{"formula": "cubic PrB6(111)/tetragonal AcOBr(001) contact", "xc": "r2SCAN+rVV10 with HSE06 band edges", "remark": "this method failed a lab check: a barrier's change between two metals on one substrate; 4f levels left out", "electron barrier [eV]": 1.28, "hole barrier [eV]": 3.90}
{"formula": "Ru contact on Ga2AsP(001)", "xc": "r2SCAN", "interface energy [J/m²]": 1.36}